Calculated properties

rhombohedral Mg6Sb3As (R-3m); PET-OMat-S (machine-learned potential); polycrystalline shear modulus in the Voigt-Reuss-Hill approximation 21.25 GPa; Young's modulus (Voigt–Reuss–Hill average) 54.05 GPa; single-crystal elastic constant C11 66.55 GPa; single-crystal elastic constant C12 26.22 GPa; single-crystal elastic constant C13 21.67 GPa; single-crystal elastic constant C33 84.06 GPa
cubic Al3InAs4 (P-43m); GGA-PBE; polycrystalline shear modulus in the Voigt-Reuss-Hill approximation 35.44 GPa; Young's modulus (Voigt–Reuss–Hill average) 89.39 GPa; mixing enthalpy with respect to F-43m InAs and F-43m AlAs 12.49 meV per atom; Voigt-Reuss-Hill Poisson ratio ν_VRH 0.261; H_V (empirical estimate) 5.352 GPa; longitudinal sound velocity v_l (polycrystalline) 5.150 km/s
trigonal InGaSb2 (P3m1); GGA-PBEsol (remark: doubtful); polycrystalline shear modulus in the Voigt-Reuss-Hill approximation 22.01 GPa; Young's modulus (Voigt–Reuss–Hill average) 57.14 GPa; single-crystal elastic constant C11 75.69 GPa; single-crystal elastic constant C12 36.69 GPa; single-crystal elastic constant C13 25.68 GPa; single-crystal elastic constant C33 97.68 GPa
rhombohedral LiInO2 (R-3m); MACE-MPA-0 (machine-learned potential); polycrystalline shear modulus in the Voigt-Reuss-Hill approximation 42.73 GPa; Young's modulus (Voigt–Reuss–Hill average) 111.3 GPa; single-crystal elastic constant C11 219.6 GPa; single-crystal elastic constant C12 78.08 GPa; single-crystal elastic constant C13 34.87 GPa; single-crystal elastic constant C33 142.9 GPa